Simulation summary

crystal & symmetry & functional & total magnetic moment without the 4f contributions of Ho and Tm [μB per formula unit] & μ₀M without Ho and Tm 4f moments [T] & percentage spin polarization at E$_{F}$, 4f moments of Ho and Tm left out \\
\hline
CeHo$_{2}$TmN$_{4}$ & P2/m & r²SCAN & 0.53 & 0.053 & 69 \\